orthorhombic disodium dimolybdate [Cmce], neutral V_O / r2SCAN / change in total supercell magnetisation on introducing a vacancy: 0.00 Bohr magnetons
BaNb2O4 [Cmm2], interstitial H / the study of a defect (r2SCAN, against HSE06's band edges) / mid-gap defect formation energy in the most favourable chemical-potential limit: 0.68 eV